Calculated properties

compound; system; theory; remark; intrinsic-atomic-orbital (IAO) charge of Si (ground state) [e]
SiO2/4H-SiC(1-100); "Si atom (bonded to 4 C at 1.86 to 1.89 Å; 2.6 Å from the defect's centre; 4.7 Å into the 4H-SiC from the interface) at interstitial H (charge +1; 2.9 Å into the 4H-SiC from the interface) in a stack"; hybrid DFT (HSE06); one small model of the interface; 1.07
SiO2 on Si3N4; "Si atom (bonded to 3 N at 1.60 to 1.68 Å; 2.1 Å from the defect's centre; 6.6 Å into the amorphous Si3N4 from the interface) at an N vacancy (charge 0; spin moment 1 μB; 6.2 Å into the amorphous Si3N4 from the interface) in a stack"; hybrid DFT (HSE06); one small model of the interface; 1.42
SiO2/Si(001); "Si atom (bonded to 4 Si at 2.34 to 2.36 Å; 3.0 Å from the defect's centre; 6.5 Å into the Si from the interface) at interstitial H (charge +1; 7.0 Å into the Si from the interface) in a stack"; hybrid DFT (HSE06); one small model of the interface; -0.01